DFT results

- Sn₉Ge₃O₁₆ (C222): SCAN mean electron effective mass 0.49 electron masses
- Mo₄S₃Te₅ (Cm): DFT-LDA mean electron effective mass 0.61 electron masses